Simulation summary

Task: estimate the DFT-PBE result for a Sb-for-Si substitution (site 2 of 6) in SnGeSi₃ (R3m) (1 out of 18) (remark: doubtful: it includes the strain energy of another functional's geometry).
Answer: substitution energy E_sub 0.7 eV

Q: What does DFT-PBEsol give for a Ga-for-Zn substitution (site 1 of 4) in CdZn₄SSe₄ (Cm) (1 out of 12)?
A: The substitution energy E_sub is 1.1 eV.

Q: What does DFT-PBEsol give for N substituting for O (next to 6 Mg) in Mg3ZnO4 (Pm-3m) (1 in 16) (remark: doubtful: it includes the strain energy of another functional's geometry)?
A: The substitution energy E_sub is 6.0 eV.

Task: estimate the MACE-MPA-0 (machine-learned potential) result for In substituting for Si (site 1 of 2) in MgZnSi2O6 (R3) (1 in 8).
Answer: substitution energy E_sub 4.9 eV

Q: What does DFT-PBE give for a Se-for-I substitution in wurtzite copper(I) iodide (1 out of 18)?
A: The substitution energy E_sub is 0.2 eV.

Task: estimate the PW91 result for a Pb-for-Ga substitution in Ga₄AsN₃ (P4̄3m) (1 out of 16) (remark: doubtful: it includes the strain energy of another functional's geometry).
Answer: substitution energy E_sub 2.2 eV

Q: What does MACE-MPA-0+D3(BJ) (machine-learned potential) give for a Sb-for-Se substitution in InGaSSe (R3m) (1 out of 7)?
A: The substitution energy E_sub is 1.7 eV.

Task: estimate the PET-OMat-S+D3(BJ) (machine-learned potential) result for a Sb-for-Si substitution in Ge₃Si₃N₈ (P6̄) (1 out of 6).
Answer: substitution energy E_sub 5.8 eV

Task: estimate the PET-MAD-S 1.6 (machine-learned potential) result for a Ti-for-Ta substitution in tantalum tetratelluride (C2/c) (1 out of 6).
Answer: substitution energy E_sub -1.2 eV

Q: What does SevenNet-l3i5+D3(BJ) (machine-learned potential) give for P substituting for O (next to 3 Sn) in ZrSnO4 (P-3m1) (1 in 16)?
A: The substitution energy E_sub is 3.8 eV.

Q: What does DFT-PBEsol give for a Ga-for-Al substitution (site 5 of 5) in WMoAl₁₀ (P312) (1 out of 30) (remark: doubtful: it includes the strain energy of another functional's geometry)?
A: The substitution energy E_sub is 0.2 eV.

Q: What does DFT (r2SCAN) give for a N-for-S substitution in MgSn₂SSe₂ (P3̄m1) (1 out of 4)?
A: The substitution energy E_sub is 2.4 eV.